First-principles data

uncovered (110) face of tungsten, surface W atom (bonded to 10 W, and to C of the adsorbate; level with the adsorbate-free surface's top heavy atom) beside the adsorbed product of the step AlMe2(OiPr) → AlMe(OiPr)* + Me*, areal coverage of 0.88 per square nanometer | r²SCAN ΔSCF on r²SCAN+rVV10 geometries (remark: its lab check passed, but had no case like this; the product may have lower forms) | W 4f7/2 core-level binding energy relative to EF (calibrated against one experimental peak) 31.16 eV | XPS chemical shift of W 4f7/2 from the substrate component -0.23 eV | initial-state component of the W 4f7/2 binding energy shift with respect to the substrate line -0.11 eV | screening component of the substrate-referenced tungsten 4f7/2 binding-energy shift -0.12 eV